Simulation summary

Formula & Space group & System & Functional & Calculated energy gap [eV] & experimental value \\
\hline
Hf2ZrNbN4 & I-4m2 & (100) surface, 4.5 Å film & HSEsol & 0.00 & - \\
zinc-blende CuI (110) & - & 12.6 Å thick & r2SCAN & 1.98 & bulk CuI (zincblende, F-43m): band gap 3.1 eV \\
CaLa4Au5 & P4/mmm & (101) surface, 10.8 Å film & HSE06 & 0.00 & - \\
Y$_{2}$NiZn & - & (110)-cut slab, thickness ≈ 10 Å, Lu substituted for the outermost Y & HSE06 & 0.00 & - \\
SrRhZn & Pnma & (110) surface, 7.7 Å film & HSEsol+SOC & 0.00 & - \\
SnPbSb$_{2}$O$_{4}$Cl$_{2}$ & Amm2 & - & HSE06 & 2.54 & - \\
KBr$_{3}$ (010) & P-1 & 12.3 Å thick & PBEsol & 1.25 & - \\
Ag$_{3}$PSe$_{4}$ & I-42m & - & HSE06 & 1.31 & - \\